DFT results

Compound, Space group, System, Theory, Remark, Result
hexagonal lanthanum oxide, -, V(O)–Hᵢ center, DFT-HSE06, -, binding energy (positive if they attract) (v_O(+2) + H_i(+1) → v_O–H_i(+3)) -0.32 eV; binding energy (positive if they attract) (v_O(-2) + H_i(-1) → v_O–H_i(-3)) 0.24 eV
Cu4 P10 Sn1(011̄2) surface, "R3m, #160", "half a plane of CuP₂ termination above Sn, from the bulk band edges", DFT-HSE06, -, electron affinity 4.3 eV
Ba2TaO3N, Cmcm, "(100) surface, ending in BaO over TaON, from the bulk band edges", DFT-r2SCAN, -, ionization energy 2.3 eV
Ba2 Hf1 O4(001) surface, "I4/mmm, #139", O termination above Ba, DFT-r2SCAN, -, outer atoms move out from slab middle (O) -0.03 Å
titanium tin carbide MAX phase(0001) surface, -, Sn termination above Ti, DFT-r2SCAN, -, work function 5.0 eV
Mg₀.₆₂₅V₀.₃₇₅S, "Fm3̄m, #225", configurationally random alloy, DFT-r2SCAN, -, mixing energy 9.2 meV/atom; interaction parameter 0.078 eV per shared site; net spin moment 0.00 μB/atom; density 3.23 g/cm³; volume above Vegard's law 0.7 %
Ca2CuZn2P3, P63/mmc, Al on Zn's site, DD-RSH-CAM, -, transition level above valence band (+1/0) 0.92 eV; transition level below conduction band (+1/0) 0.02 eV
B4 Mn3, "Immm, #71", dilute limit of Zn doping, DFT-r2SCAN, it replaces Mn, heat of solution at saturation 1.50 eV; change of volume 1.4 Å³ per solute atom